Relaxed structures from a DFT study of Zr on Y's site next to Zr on Y's site in Y2O3 (Ia-3)

They can include metastable forms and reference structures, such as a clean host or a free molecule. Learned potentials proposed many of the starting structures, and made any amorphous part.

A periodic cell (O96Y62Zr2, charge +2), relaxed in HSE06:
160
Lattice="0 -10.5872 -10.5872 10.5872 0 10.5872 -10.5872 -10.5872 0" pbc="T T T"
O -1.598 -11.856 -9.427
O -4.136 -14.292 -9.322
O -6.561 -17.068 -8.982
Y -7.948 -18.52 -7.937
Y -4.955 -15.872 -7.937
Y -2.65 -13.233 -7.941
Y -0.344 -10.588 -7.942
O -6.569 -14.718 -6.902
O -4.027 -11.746 -6.885
O 1.294 -9.427 -6.893
O -6.331 -19.69 -6.65
O -4.15 -17.492 -6.565
O -1.16 -12.191 -6.564
O -8.968 -17.157 -6.458
O -3.695 -14.613 -6.451
O -1.6 -9.316 -6.45
Y -5.297 -13.231 -5.632
Y -0.001 -7.94 -5.641
Y -2.651 -16.22 -5.286
Y -7.941 -15.529 -5.291
Y -2.645 -10.931 -5.297
Y 2.643 -10.246 -5.288
Y 0.001 -13.235 -4.955
Y -5.276 -18.528 -4.938
O 1.626 -11.858 -4.152
O -3.68 -19.897 -4.133
O -6.897 -17.158 -4.143
O -1.608 -14.6 -4.129
O -3.684 -9.317 -4.102
O -1.16 -17.477 -4.026
O -6.454 -14.278 -4.016
O -4.138 -12.185 -3.986
O 1.151 -8.997 -4.021
O -1.164 -6.913 -4.015
O -4.028 -17.04 -3.687
O -9.319 -14.714 -3.686
O 1.274 -14.723 -3.698
O -1.259 -11.738 -3.695
O 4.022 -9.426 -3.719
Y -2.64 -18.525 -2.637
Y -5.639 -15.875 -2.643
Y -0.338 -15.883 -2.646
Y -7.939 -13.233 -2.645
Y -2.616 -13.225 -2.647
Y 2.656 -13.245 -2.646
Y -4.937 -10.581 -2.641
Y 0.35 -10.61 -2.645
Y 5.641 -10.586 -2.646
Y -2.646 -7.931 -2.65
Y 2.643 -7.94 -2.648
Y -0.344 -5.29 -2.647
O -1.26 -20.012 -1.6
O 1.281 -17.04 -1.599
O -4.024 -14.674 -1.599
O -6.532 -11.746 -1.567
O 4.022 -11.743 -1.61
O 1.26 -6.466 -1.598
O -1.354 -9.549 -1.483
O -1.156 -14.276 -1.27
O -9.415 -12.185 -1.264
O 1.162 -12.202 -1.284
O 6.451 -8.981 -1.272
O 4.128 -6.895 -1.273
O -1.164 -3.695 -1.271
O -1.6 -17.144 -1.152
O 3.697 -14.623 -1.165
O 6.899 -11.856 -1.171
O 1.569 -9.322 -1.162
O -4.047 -9.036 -1.172
O -1.602 -6.588 -1.158
O -6.886 -14.597 -1.13
O -3.603 -11.77 -1.073
Y 0 -18.528 -0.341
Y -5.274 -13.227 -0.34
Y 5.296 -13.234 -0.348
Y -0.004 -7.942 -0.335
Y 2.648 -16.227 0
Y -2.648 -15.532 -0.002
Y -7.945 -10.929 -0.004
Y 2.646 -10.934 -0.001
Zr -2.659 -10.229 0.002
Y 7.94 -10.24 0.002
Y 2.646 -5.645 -0.001
Y -2.649 -4.956 -0.001
Y -0.001 -13.227 0.33
Y 5.292 -7.943 0.347
Y -0.007 -2.649 0.342
Y -5.302 -7.946 0.36
O 1.589 -14.61 1.144
O -1.696 -11.766 1.067
O -6.826 -9.388 1.249
O 3.68 -9.317 1.157
O -1.299 -9.03 1.21
O -3.699 -6.608 1.161
O 6.894 -6.555 1.161
O 1.608 -4.027 1.162
O 1.176 -17.498 1.281
O -4.153 -14.274 1.268
O 4.122 -12.193 1.266
O -6.363 -12.095 1.347
O 9.43 -8.979 1.276
O 1.125 -6.924 1.274
O -1.287 -14.671 1.607
O 1.23 -11.744 1.593
O -4.046 -9.608 1.567
O 6.561 -9.426 1.607
O 4.011 -6.451 1.61
O -1.273 -4.139 1.602
O 1.29 -1.161 1.601
Y 0.34 -15.871 2.646
Y -2.683 -13.218 2.615
Y 2.639 -13.229 2.646
Zr -5.67 -10.614 2.645
Y -0.368 -10.578 2.641
Y 4.944 -10.589 2.647
Y 7.938 -7.939 2.646
Y 0.336 -5.298 2.645
Y 5.631 -5.299 2.645
Y 2.628 -2.664 2.64
Y -2.67 -7.937 2.679
Y 2.645 -7.946 2.651
O -4.119 -11.646 3.602
O 1.249 -9.436 3.68
O -1.292 -6.473 3.672
O 9.318 -6.442 3.692
O 4.02 -4.113 3.687
O 1.149 -14.277 4.019
O -1.2 -12.181 3.984
O 4.129 -8.983 4.029
O 6.451 -6.88 4.033
O 1.168 -3.678 4.014
O 3.735 -1.202 4.034
O 3.682 -11.859 4.134
O -1.614 -9.315 4.119
O 1.592 -6.563 4.136
O 6.897 -3.977 4.127
Y 5.282 -2.644 4.939
Y -0.001 -7.941 4.953
Y -2.656 -10.918 5.295
Y 2.645 -10.244 5.294
Y 7.942 -5.63 5.291
Y 2.646 -4.954 5.294
Y -0.006 -13.23 5.629
Y 5.294 -7.942 5.64
O 8.987 -4.022 6.448
O 1.603 -11.859 6.456
O 3.697 -6.564 6.455
O 4.145 -3.682 6.55
O 6.454 -1.593 6.528
O 1.162 -8.983 6.569
O -1.274 -11.732 6.876
O 4.037 -9.437 6.913
O 6.575 -6.468 6.917
Y 0.346 -10.588 7.94
Y 2.648 -7.94 7.937
Y 4.954 -5.295 7.941
Y 7.939 -2.647 7.934
O 6.568 -4.136 8.977
O 4.164 -6.932 9.327
O 1.632 -9.315 9.454

A periodic cell (O96Y62Zr2), relaxed in HSE06:
160
Lattice="0 -10.5872 -10.5872 10.5872 0 10.5872 -10.5872 -10.5872 0" pbc="T T T"
O -1.616 -11.856 -9.43
O -4.141 -14.267 -9.316
O -6.564 -17.057 -8.977
Y -7.907 -18.558 -7.916
Y -4.951 -15.859 -7.93
Y -2.65 -13.227 -7.937
Y -0.352 -10.586 -7.942
O -6.571 -14.712 -6.9
O -4.025 -11.737 -6.888
O 1.285 -9.433 -6.912
O -6.37 -19.609 -6.62
O -4.131 -17.447 -6.553
O -1.158 -12.192 -6.571
O -8.968 -17.157 -6.463
O -3.693 -14.597 -6.444
O -1.602 -9.315 -6.445
Y -5.298 -13.224 -5.633
Y 0.01 -7.94 -5.638
Y -2.649 -16.213 -5.274
Y -7.941 -15.534 -5.289
Y -2.638 -10.931 -5.288
Y 2.702 -10.246 -5.344
Y -5.287 -18.531 -4.966
Y 0.014 -13.234 -4.956
O 1.66 -11.874 -4.188
O -3.675 -19.891 -4.129
O -6.89 -17.146 -4.138
O -1.584 -14.613 -4.138
O -3.69 -9.319 -4.096
O 1.193 -8.987 -4.054
O -1.155 -17.487 -4.015
O -6.452 -14.271 -4.02
O -4.131 -12.188 -4.015
O -1.165 -6.899 -4.023
O -4.017 -17.027 -3.671
O -9.322 -14.715 -3.693
O 1.28 -14.728 -3.687
O -1.241 -11.756 -3.724
O 4.039 -9.43 -3.711
Y -2.61 -13.233 -2.66
Y 2.654 -13.234 -2.655
Y 0.355 -10.578 -2.665
Y 5.644 -10.58 -2.65
Y 2.649 -7.942 -2.656
Y -2.647 -18.52 -2.639
Y -5.633 -15.852 -2.618
Y -0.333 -15.885 -2.644
Y -7.922 -13.246 -2.628
Y -4.919 -10.589 -2.635
Y -2.611 -7.973 -2.61
Y -0.347 -5.297 -2.647
O -1.225 -9.412 -1.688
O -1.263 -20.018 -1.602
O 1.285 -17.046 -1.6
O -4.009 -14.672 -1.594
O -6.53 -11.738 -1.581
O 4.031 -11.745 -1.609
O 1.253 -6.474 -1.607
O -1.145 -14.288 -1.276
O -9.426 -12.193 -1.27
O 1.17 -12.202 -1.289
O 6.451 -8.981 -1.267
O 4.134 -6.896 -1.269
O -1.165 -3.685 -1.276
O 3.694 -14.62 -1.159
O 6.902 -11.854 -1.166
O -3.547 -11.794 -1.206
O 1.615 -9.326 -1.163
O -1.594 -17.153 -1.149
O -6.906 -14.602 -1.137
O -4.063 -9.088 -1.102
O -1.614 -6.561 -1.15
Y 5.293 -13.229 -0.351
Y -0.055 -7.999 -0.361
Y 0.003 -18.531 -0.338
Y -5.191 -13.111 -0.271
Y 2.644 -16.228 0.007
Y -2.651 -15.541 0.001
Y -7.957 -10.953 -0.006
Y 2.645 -10.937 -0.009
Y 7.937 -10.238 0
Y 2.635 -5.645 -0.012
Y -2.651 -4.938 -0.005
Zr -2.945 -10.393 0.239
Y -0.004 -13.225 0.327
Y 5.286 -7.943 0.348
Y -0.015 -2.652 0.345
Y -5.297 -7.917 0.384
O 1.596 -14.61 1.148
O -1.625 -11.791 1.073
O -6.805 -9.428 1.211
O 3.686 -9.326 1.161
O -1.346 -9.062 1.214
O 6.896 -6.582 1.16
O -3.697 -6.545 1.164
O 1.58 -4.04 1.158
O 1.175 -17.498 1.275
O -4.164 -14.354 1.266
O -6.533 -12.213 1.31
O 4.127 -12.196 1.269
O 9.426 -8.98 1.273
O 1.114 -6.945 1.278
O -1.291 -14.673 1.593
O 1.249 -11.739 1.596
O 6.561 -9.434 1.609
O 4.004 -6.462 1.608
O -1.281 -4.136 1.606
O 1.243 -1.168 1.598
O -4.074 -9.361 1.739
Zr -5.547 -10.747 2.445
Y 0.333 -15.873 2.639
Y -2.759 -13.151 2.551
Y 2.635 -13.227 2.645
Y -0.369 -10.571 2.632
Y 4.942 -10.587 2.648
Y 2.637 -7.95 2.642
Y 7.937 -7.94 2.65
Y 0.338 -5.309 2.64
Y -2.644 -7.892 2.671
Y 5.622 -5.305 2.651
Y 2.604 -2.666 2.655
O -4.11 -11.652 3.695
O 1.255 -9.439 3.687
O -1.267 -6.44 3.708
O 9.316 -6.446 3.687
O 4.003 -4.133 3.696
O 1.149 -14.276 4.015
O -1.206 -12.167 3.977
O 4.132 -8.983 4.031
O 6.454 -6.895 4.034
O 1.146 -3.71 4.026
O 3.755 -1.229 3.997
O 3.681 -11.855 4.134
O -1.601 -9.296 4.129
O 1.605 -6.574 4.137
O 6.875 -3.981 4.121
Y 5.277 -2.638 4.941
Y 0.004 -7.939 4.96
Y -2.659 -10.911 5.288
Y 2.649 -10.241 5.298
Y 7.935 -5.626 5.292
Y 2.645 -4.962 5.298
Y -0.013 -13.226 5.617
Y 5.303 -7.941 5.652
O 8.982 -4.016 6.445
O 1.601 -11.858 6.45
O 3.691 -6.57 6.463
O 1.167 -8.982 6.573
O 4.144 -3.691 6.556
O 6.45 -1.596 6.551
O -1.273 -11.734 6.879
O 4.038 -9.435 6.914
O 6.566 -6.458 6.908
Y 0.346 -10.594 7.936
Y 2.657 -7.949 7.948
Y 4.955 -5.295 7.939
Y 7.938 -2.641 7.929
O 6.563 -4.126 8.977
O 4.163 -6.923 9.329
O 1.621 -9.32 9.449

A periodic cell (O96Y62Zr2, charge -1, net moment 1 μB), relaxed in HSE06:
160
Lattice="0 -10.5872 -10.5872 10.5872 0 10.5872 -10.5872 -10.5872 0" pbc="T T T"
O -1.591 -11.87 -9.432
O -4.144 -14.292 -9.324
O -6.561 -17.066 -8.992
Y -7.908 -18.55 -7.908
Y -4.951 -15.89 -7.934
Y -2.662 -13.243 -7.949
Y -0.32 -10.63 -7.894
O -6.571 -14.731 -6.904
O -4.039 -11.751 -6.921
O 1.252 -9.376 -6.932
O -1.217 -12.221 -6.573
O -6.505 -19.489 -6.507
O -4.13 -17.456 -6.542
O -8.988 -17.134 -6.46
O -3.698 -14.61 -6.459
O -1.603 -9.326 -6.449
Y -5.299 -13.236 -5.651
Y -0.001 -7.931 -5.646
Y 2.645 -10.259 -5.385
Y -2.645 -16.214 -5.28
Y -7.947 -15.534 -5.289
Y -2.653 -10.944 -5.304
Y 0.065 -13.172 -4.996
Y -5.315 -18.528 -4.946
O -1.553 -14.607 -4.18
O -3.685 -19.894 -4.118
O -6.905 -17.131 -4.111
O -4.132 -12.198 -4.064
O 1.671 -11.852 -4.098
O -3.691 -9.32 -4.132
O -1.156 -17.489 -4.017
O -6.455 -14.265 -4.026
O 1.164 -8.984 -4.046
O -1.171 -6.889 -4.03
O -4.016 -17.016 -3.663
O -9.328 -14.713 -3.696
O 1.294 -14.718 -3.717
O -1.234 -11.739 -3.734
O 4.02 -9.439 -3.678
Y -0.328 -15.872 -2.667
Y -2.622 -13.248 -2.691
Y -4.928 -10.596 -2.65
Y 2.645 -7.941 -2.651
Y -0.348 -5.3 -2.654
Y -2.651 -18.517 -2.641
Y -5.639 -15.848 -2.613
Y -7.924 -13.243 -2.636
Y 2.656 -13.232 -2.641
Y 0.35 -10.578 -2.646
Y 5.636 -10.576 -2.645
Y -2.636 -7.969 -2.627
O -1.264 -20.019 -1.6
O 1.281 -17.042 -1.614
O -4.008 -14.693 -1.601
O 4.036 -11.754 -1.595
O -6.551 -11.735 -1.584
O -1.268 -9.432 -1.613
O 1.262 -6.444 -1.591
O -1.138 -14.287 -1.292
O -9.437 -12.198 -1.274
O 1.175 -12.196 -1.268
O -3.604 -11.851 -1.304
O 6.455 -8.982 -1.259
O -1.162 -3.694 -1.276
O -1.59 -17.155 -1.159
O -6.92 -14.597 -1.151
O 3.699 -14.623 -1.157
O 6.907 -11.86 -1.155
O 1.604 -9.316 -1.152
O -4.144 -8.989 -1.236
O 4.129 -6.885 -1.25
O -1.611 -6.566 -1.161
Y 0 -18.528 -0.336
Y 5.297 -13.237 -0.349
Y -5.197 -13.108 -0.257
Y -0.032 -7.966 -0.34
Y 2.646 -16.237 0.004
Y -2.647 -15.545 -0.01
Y -7.956 -10.969 -0.011
Y 2.648 -10.937 -0.003
Y 7.952 -10.243 0.011
Y 2.653 -5.604 0.014
Y -2.652 -4.956 -0.007
Y -2.788 -10.333 0.103
Y 0.007 -13.24 0.337
Y -0.006 -2.666 0.345
Y -5.293 -7.953 0.374
Y 5.291 -7.939 0.35
O -1.523 -11.851 1.139
O 1.613 -14.615 1.159
O -6.802 -9.465 1.224
O 3.686 -9.32 1.159
O -3.688 -6.566 1.16
O 6.894 -6.583 1.161
O 1.162 -17.482 1.264
O -4.15 -14.372 1.254
O -6.642 -12.302 1.34
O 4.141 -12.198 1.269
O -1.2 -8.986 1.29
O 9.437 -8.995 1.279
O 1.148 -6.888 1.273
O 1.631 -3.961 1.253
O -1.286 -14.703 1.584
O 1.291 -11.74 1.613
O 6.563 -9.436 1.61
O 4.009 -6.457 1.619
O -1.27 -4.151 1.594
O 1.268 -1.209 1.594
O -4.097 -9.355 1.762
Zr -5.487 -10.815 2.362
Y -2.748 -13.139 2.531
Y 0.332 -15.872 2.637
Y 2.644 -13.235 2.643
Y -0.347 -10.587 2.645
Y 4.941 -10.589 2.644
Y 2.639 -7.947 2.642
Y 7.941 -7.946 2.646
Y 0.353 -5.303 2.648
Y 5.606 -5.278 2.638
Y -2.646 -7.921 2.678
Zr 2.518 -2.538 2.754
O 3.937 -4.027 3.645
O -4.102 -11.65 3.7
O 1.27 -9.429 3.695
O -1.259 -6.439 3.71
O 9.304 -6.445 3.685
O 1.149 -14.264 4.017
O -1.213 -12.173 4.01
O 4.134 -8.981 4.022
O 6.439 -6.883 4.022
O 1.194 -3.711 3.992
O 3.754 -1.25 3.956
O 3.681 -11.857 4.133
O 1.615 -6.569 4.139
O 6.843 -3.982 4.122
O -1.595 -9.305 4.155
Y 5.276 -2.624 4.932
Y 0.003 -7.938 4.958
Y -2.66 -10.912 5.294
Y 2.647 -10.242 5.296
Y 7.923 -5.62 5.281
Y 2.659 -4.95 5.287
Y -0.019 -13.224 5.619
Y 5.301 -7.943 5.642
O 1.595 -11.854 6.448
O 8.972 -4.014 6.443
O 3.693 -6.566 6.452
O 4.15 -3.693 6.548
O 1.161 -8.982 6.575
O 6.444 -1.598 6.558
O -1.277 -11.736 6.896
O 4.025 -9.431 6.894
O 6.563 -6.454 6.897
Y 0.343 -10.591 7.938
Y 2.656 -7.948 7.947
Y 4.951 -5.302 7.941
Y 7.935 -2.643 7.933
O 6.565 -4.135 8.974
O 4.138 -6.913 9.326
O 1.62 -9.321 9.451

A periodic cell (O96Y62Zr2, charge +2), relaxed in DD-r2SCAN (26.7% exact exchange):
160
Lattice="0 -10.5661 -10.5661 10.5661 0 10.5661 -10.5661 -10.5661 0" pbc="T T T"
O -1.594 -11.833 -9.407
O -4.127 -14.264 -9.303
O -6.547 -17.035 -8.964
Y -7.929 -18.484 -7.919
Y -4.947 -15.841 -7.921
Y -2.644 -13.207 -7.925
Y -0.341 -10.567 -7.925
O -6.555 -14.689 -6.888
O -4.019 -11.723 -6.871
O 1.293 -9.409 -6.88
O -6.317 -19.65 -6.636
O -4.142 -17.458 -6.552
O -1.157 -12.168 -6.551
O -8.949 -17.123 -6.444
O -3.687 -14.584 -6.438
O -1.596 -9.299 -6.436
Y -5.286 -13.205 -5.619
Y 0 -7.925 -5.627
Y -2.645 -16.186 -5.276
Y -7.925 -15.5 -5.28
Y -2.64 -10.908 -5.286
Y 2.639 -10.229 -5.278
Y -5.266 -18.492 -4.93
Y 0.002 -13.21 -4.946
O -3.672 -19.858 -4.125
O -6.883 -17.125 -4.134
O -1.605 -14.572 -4.12
O 1.624 -11.835 -4.144
O -3.676 -9.3 -4.093
O -1.157 -17.443 -4.018
O -6.441 -14.25 -4.007
O -4.13 -12.161 -3.977
O 1.15 -8.98 -4.013
O -1.161 -6.901 -4.006
O -4.019 -17.006 -3.679
O -9.3 -14.685 -3.677
O 1.271 -14.694 -3.69
O -1.257 -11.715 -3.686
O 4.015 -9.408 -3.711
Y -2.635 -18.489 -2.631
Y -0.335 -15.851 -2.64
Y -5.625 -15.844 -2.637
Y -7.922 -13.207 -2.639
Y -2.612 -13.199 -2.641
Y 2.65 -13.219 -2.64
Y -4.929 -10.56 -2.634
Y 0.348 -10.589 -2.639
Y 5.629 -10.565 -2.64
Y -2.639 -7.917 -2.643
Y 2.638 -7.925 -2.642
Y -0.341 -5.281 -2.641
O -1.257 -19.972 -1.596
O 1.279 -17.005 -1.596
O -4.016 -14.645 -1.596
O -6.519 -11.722 -1.563
O 4.015 -11.72 -1.607
O 1.258 -6.454 -1.594
O -1.35 -9.532 -1.48
O -1.154 -14.247 -1.266
O -9.395 -12.161 -1.259
O 1.16 -12.178 -1.28
O 6.439 -8.963 -1.268
O 4.12 -6.882 -1.269
O -1.161 -3.689 -1.267
O 3.69 -14.594 -1.162
O 6.886 -11.833 -1.168
O 1.567 -9.304 -1.159
O -4.036 -9.02 -1.167
O -1.599 -6.577 -1.155
O -1.597 -17.11 -1.15
O -6.873 -14.568 -1.126
O -3.596 -11.748 -1.07
Y 0.001 -18.491 -0.338
Y -5.264 -13.201 -0.336
Y 5.286 -13.208 -0.345
Y -0.004 -7.927 -0.332
Y 2.644 -16.193 0
Y -2.642 -15.504 -0.001
Y -7.928 -10.906 -0.003
Y 2.641 -10.911 -0.001
Zr -2.653 -10.212 0.002
Y 7.925 -10.222 0.002
Y 2.64 -5.633 0
Y -2.644 -4.949 -0.001
Y -0.001 -13.201 0.328
Y 5.282 -7.927 0.345
Y -0.006 -2.644 0.341
Y -5.291 -7.931 0.357
O 1.587 -14.582 1.142
O -1.692 -11.743 1.066
O -6.811 -9.371 1.248
O 3.673 -9.299 1.155
O -1.298 -9.013 1.206
O -3.691 -6.596 1.158
O 6.881 -6.542 1.16
O 1.606 -4.019 1.16
O 1.176 -17.464 1.279
O -4.144 -14.245 1.266
O 4.114 -12.17 1.264
O -6.348 -12.071 1.345
O 9.413 -8.961 1.274
O 1.124 -6.911 1.273
O -1.283 -14.643 1.605
O 1.228 -11.721 1.59
O -4.038 -9.59 1.565
O 6.549 -9.408 1.605
O 4.004 -6.438 1.608
O -1.27 -4.132 1.6
O 1.288 -1.159 1.599
Y 0.338 -15.841 2.641
Y -2.676 -13.192 2.612
Y 2.634 -13.204 2.641
Zr -5.654 -10.593 2.64
Y -0.364 -10.557 2.636
Y 4.937 -10.569 2.642
Y 2.641 -7.93 2.647
Y 7.923 -7.924 2.642
Y 0.334 -5.288 2.641
Y 5.619 -5.288 2.642
Y 2.626 -2.659 2.635
Y -2.666 -7.923 2.673
O -4.109 -11.623 3.596
O 1.247 -9.417 3.673
O -1.289 -6.461 3.665
O 9.301 -6.43 3.686
O 4.013 -4.104 3.68
O 1.148 -14.249 4.012
O -1.196 -12.157 3.977
O 4.121 -8.966 4.022
O 6.439 -6.868 4.026
O 1.167 -3.671 4.007
O 3.73 -1.199 4.025
O 3.675 -11.836 4.126
O -1.611 -9.298 4.11
O 1.589 -6.55 4.129
O 6.884 -3.97 4.121
Y -0.001 -7.925 4.946
Y 5.272 -2.638 4.932
Y -2.65 -10.895 5.284
Y 2.641 -10.226 5.285
Y 7.927 -5.618 5.282
Y 2.642 -4.946 5.283
Y -0.005 -13.204 5.617
Y 5.285 -7.927 5.628
O 1.601 -11.836 6.444
O 3.691 -6.551 6.442
O 8.969 -4.015 6.436
O 4.136 -3.675 6.537
O 6.442 -1.59 6.517
O 1.16 -8.965 6.556
O -1.27 -11.709 6.864
O 4.029 -9.418 6.901
O 6.563 -6.457 6.904
Y 0.344 -10.567 7.925
Y 2.642 -7.924 7.921
Y 4.947 -5.285 7.925
Y 7.925 -2.641 7.919
O 6.556 -4.128 8.96
O 4.156 -6.919 9.308
O 1.63 -9.296 9.435

A periodic cell (O96Y62Zr2), relaxed in DD-r2SCAN (26.7% exact exchange):
160
Lattice="0 -10.5661 -10.5661 10.5661 0 10.5661 -10.5661 -10.5661 0" pbc="T T T"
O -1.612 -11.833 -9.412
O -4.132 -14.238 -9.299
O -6.55 -17.021 -8.959
Y -7.889 -18.522 -7.904
Y -4.943 -15.828 -7.915
Y -2.645 -13.202 -7.922
Y -0.349 -10.565 -7.927
O -6.558 -14.683 -6.887
O -4.018 -11.715 -6.877
O 1.283 -9.415 -6.898
O -6.349 -19.579 -6.614
O -1.155 -12.169 -6.559
O -4.124 -17.412 -6.54
O -8.949 -17.125 -6.451
O -3.685 -14.568 -6.432
O -1.598 -9.297 -6.434
Y -5.288 -13.199 -5.622
Y 0.01 -7.926 -5.626
Y -2.644 -16.179 -5.264
Y -7.925 -15.506 -5.279
Y -2.633 -10.908 -5.28
Y 2.696 -10.23 -5.334
Y -5.276 -18.495 -4.959
Y 0.014 -13.208 -4.949
O 1.655 -11.849 -4.177
O -3.668 -19.852 -4.121
O -6.877 -17.114 -4.131
O -1.579 -14.585 -4.131
O -3.681 -9.302 -4.091
O -1.153 -17.452 -4.007
O -6.439 -14.244 -4.013
O -4.124 -12.165 -4.01
O 1.185 -8.972 -4.043
O -1.163 -6.892 -4.013
O -4.011 -16.994 -3.665
O -9.304 -14.687 -3.684
O 1.278 -14.699 -3.68
O -1.239 -11.732 -3.719
O 4.029 -9.412 -3.706
Y -2.606 -13.206 -2.657
Y 2.649 -13.208 -2.65
Y 0.347 -10.561 -2.656
Y 2.642 -7.928 -2.651
Y -2.643 -18.484 -2.634
Y -0.331 -15.854 -2.639
Y -5.62 -15.822 -2.613
Y -7.906 -13.219 -2.623
Y -4.911 -10.569 -2.633
Y 5.63 -10.559 -2.645
Y -2.61 -7.961 -2.603
Y -0.345 -5.29 -2.642
O -1.245 -9.418 -1.655
O -1.261 -19.979 -1.599
O 1.282 -17.012 -1.597
O -4.001 -14.643 -1.593
O -6.518 -11.714 -1.58
O 4.022 -11.721 -1.607
O 1.249 -6.463 -1.603
O -1.143 -14.259 -1.274
O -9.408 -12.169 -1.268
O 1.168 -12.178 -1.286
O 6.438 -8.963 -1.264
O 4.124 -6.883 -1.267
O -1.163 -3.679 -1.274
O 3.687 -14.59 -1.158
O -3.537 -11.769 -1.213
O 6.889 -11.83 -1.165
O 1.606 -9.308 -1.161
O -1.592 -17.119 -1.148
O -6.888 -14.571 -1.132
O -4.06 -9.065 -1.105
O -1.611 -6.552 -1.148
Y -0.056 -7.985 -0.353
Y 0.003 -18.494 -0.337
Y 5.283 -13.203 -0.349
Y -5.181 -13.084 -0.271
Y 2.639 -16.194 0.006
Y -2.646 -15.511 0
Y -7.941 -10.93 -0.006
Y 2.64 -10.913 -0.01
Y 7.921 -10.219 0
Y 2.63 -5.632 -0.012
Y -2.646 -4.93 -0.005
Zr -2.929 -10.366 0.228
Y -0.005 -13.198 0.324
Y 5.276 -7.927 0.345
Y -0.014 -2.647 0.342
Y -5.285 -7.9 0.38
O 1.593 -14.581 1.146
O -1.618 -11.765 1.071
O -6.791 -9.408 1.205
O 3.678 -9.307 1.158
O -1.341 -9.041 1.215
O 6.883 -6.568 1.157
O -3.689 -6.53 1.162
O 1.577 -4.033 1.155
O 1.174 -17.465 1.272
O -4.155 -14.324 1.262
O -6.521 -12.187 1.307
O 4.118 -12.172 1.265
O 9.407 -8.962 1.27
O 1.111 -6.932 1.275
O -1.288 -14.643 1.592
O 1.248 -11.715 1.593
O 6.547 -9.414 1.606
O 3.996 -6.449 1.604
O -1.278 -4.129 1.603
O 1.24 -1.166 1.595
O -4.063 -9.335 1.731
Zr -5.528 -10.721 2.437
Y -2.75 -13.124 2.546
Y 0.331 -15.843 2.633
Y 2.63 -13.202 2.639
Y -0.365 -10.55 2.626
Y 4.934 -10.567 2.641
Y 2.632 -7.934 2.637
Y 7.921 -7.925 2.644
Y 0.336 -5.298 2.635
Y 5.61 -5.294 2.645
Y 2.601 -2.66 2.648
Y -2.639 -7.876 2.666
O -4.1 -11.629 3.687
O 1.253 -9.419 3.679
O -1.264 -6.427 3.701
O 9.298 -6.434 3.68
O 3.997 -4.125 3.688
O 1.147 -14.249 4.008
O -1.204 -12.145 3.969
O 4.125 -8.965 4.022
O 6.441 -6.881 4.026
O 1.145 -3.703 4.017
O 3.747 -1.228 3.989
O 3.673 -11.831 4.124
O -1.598 -9.279 4.121
O 1.603 -6.561 4.129
O 6.865 -3.973 4.112
Y 5.267 -2.632 4.931
Y 0.004 -7.923 4.952
Y -2.654 -10.888 5.276
Y 2.643 -10.223 5.287
Y 7.919 -5.615 5.282
Y 2.64 -4.953 5.286
Y -0.013 -13.201 5.604
Y 5.292 -7.926 5.638
O 1.599 -11.835 6.437
O 3.684 -6.557 6.448
O 8.964 -4.011 6.433
O 4.136 -3.683 6.542
O 6.437 -1.593 6.538
O 1.165 -8.964 6.559
O -1.27 -11.712 6.865
O 4.03 -9.416 6.899
O 6.554 -6.449 6.898
Y 0.344 -10.573 7.92
Y 2.651 -7.933 7.932
Y 4.947 -5.285 7.923
Y 7.923 -2.637 7.913
O 6.549 -4.118 8.958
O 4.152 -6.908 9.309
O 1.617 -9.301 9.429
